Computed values

Formula, Space group, System, Theory, Remark, Result, lab value
tetragonal gamma-lithium aluminum oxide (101), -, -, DFT (r2SCAN), may be polar, surface energy 1.79 J/m2, -
Co₇Ni₃, "Amm2, No. 38", Nᵢ, DFT (r2SCAN), -, binding energy of one added N atom -0.89 eV; volume that one added N atom takes up 6.0 Å³; change of the cell's net moment with one N atom added -1.26 μB, -
Sn₃SiO₅, "P2₁, No. 4", -, hybrid DFT (HSE06), -, calculated least direct gap 2.64 eV; calculated band gap with spin-orbit coupling 2.26 eV, -
ScGaO₃, "C2/m, No. 12", element: O, DFT (r2SCAN), -, energy of a vacancy of O in a face 5.14 eV, -
CsLaCdTe₃ (041), "Cmcm, No. 63", -, r2SCAN+rVV10, -, surface energy 0.37 J/m2, -
InAsS₄, "I4̄, No. 82", Te_As, "r2SCAN+rVV10, against HSE06's band edges", -, "defect's donor level, below the conduction-band bottom 1.56 eV; defect's acceptor level, above the valence-band top 1.55 eV; defect's deepest level, from the nearer band edge 1.39 eV", -
CaAs₂O₆, "P3̄1m, No. 162", -, DFT (r2SCAN), -, density 4.59 g/cm³; energy above competing phases -73 meV/atom; cohesive energy 4.70 eV/atom, -
CdSb₄Se₇, "P3̄m1, No. 164", -, "derived from HSE06, and from the study of doping limits (r2SCAN+rVV10, against HSE06's band edges)", -, span between the two doping limits 0.25 eV, -
Si3As4, Cm, no spin, DFT (r2SCAN), -, density 4.21 g/cm³; cohesive energy 3.64 eV/atom; states at Fermi level 0.04 per eV per atom, -
SmNiGa, Pnma, -, DFT (r2SCAN), -, volume 18.4 Å³/atom, -
barium metasilicate, "R3̄m, No. 166", Cᵢ, "r2SCAN, against HSE06's band edges", -, "defect's donor level, below the conduction-band bottom 2.28 eV; defect's acceptor level, above the valence-band top 3.10 eV; defect's deepest level, from the nearer band edge 2.28 eV", -
Tm₅URu₆, "Immm, No. 71", -, DFT (r2SCAN), 4f moments left out, net moment 0.00 μB/atom, -
Zr₃Ga, "P4₂/n, No. 86", -, DFT (r2SCAN), -, energy of formation -0.36 eV/atom, -
Sc₃RhAl₃Ge₂, "P6̄2m, No. 189", -, r2SCAN+rVV10, -, bulk modulus 115 GPa, -
MgO, Fm-3m, F on O's site, "the study of a defect (r2SCAN, against HSE06's band edges)", -, "defect's formation energy in mid-gap, under the growth that favours it -0.52 eV", -
silver zinc tin sulfide, "I4̄, No. 82", -, DFT (r2SCAN), -, density 4.77 g/cm³; energy above competing phases -12 meV/atom; cohesive energy 3.27 eV/atom, "density 4.822 g/cm³ (pirquitasite, X-ray density, natural mineral)"
Ag₁₆In₁₅OsTe₂₄Se₈, "P1, No. 1", -, r2SCAN+rVV10, the magnetic order is undecided, net moment 0.02 μB/atom, -
Sm₃AuO₆, "P1̄, No. 2", -, DFT (r2SCAN), -, energy of formation -2.92 eV/atom, -
Sc₇Al₈TaF₄₈ (011̄), "P1̄, No. 2", -, DFT (r2SCAN), may be polar, surface energy 0.78 J/m2, -
In₃₆ReTe₁₇Se₁₈, "P3m1, No. 156", -, r2SCAN+rVV10, -, volume 31.6 Å³/atom, -
Sc4S, R-3m, -, r2SCAN+rVV10, -, bulk modulus 67 GPa, -
La₄Ir₆O₁₉, "I23, No. 197", without spin polarization, DFT (r2SCAN), -, energy of formation -1.89 eV/atom, -
YMnIr, "P1, No. 1", -, DFT (r2SCAN), -, volume 18.1 Å³/atom, -
La₇Cu₁₆InO₃₂, "C2, No. 5", -, hybrid DFT (HSE06), -, calculated band gap 2.09 eV, -
zircon scandium vanadate (100), -, "atoms: as cut, against: InP", "band alignment (HSE06, as a correction to r2SCAN+rVV10)", -, barrier for electrons from InP by HSE06 -0.30 eV; barrier for holes from InP by HSE06 3.04 eV; limiting barrier from InP by HSE06 -0.30 eV, -
LiGaSnSe4, I-4, -, r2SCAN with spin-orbit coupling, -, spin splitting at the valence edge in r2SCAN 31 meV; spin splitting at the conduction edge in r2SCAN 0.000 meV; linear coefficient of the conduction edge's spin splitting in r2SCAN 0.04 eV Å; share of Rashba's pattern in the conduction edge's spins in r2SCAN 0.00 %; valley splitting of the valence edge in r2SCAN 0.000 meV, -
Cd₅Te₄S (112̄3), "R3m, No. 160", -, DFT (r2SCAN), -, surface energy 0.32 J/m2, -
ZnVO3, C2/c, -, r2SCAN+U, -, density 5.06 g/cm³; energy above competing phases 29 meV/atom, -
Y₄Cd₃In, "R3̄m, No. 166", -, r2SCAN+rVV10, -, volume 25.8 Å³/atom, -
ScZr₂N₂, "Immm, No. 71", -, DFT (r2SCAN), -, volume 14.5 Å³/atom, -
Mg2In2Se5, P-3m1, -, r2SCAN+rVV10, -, step in the vacuum level across a free layer 0.00 eV, -
LiCaBi, "Pnma, No. 62", -, DFT (r2SCAN), -, net moment 0.00 μB/atom, -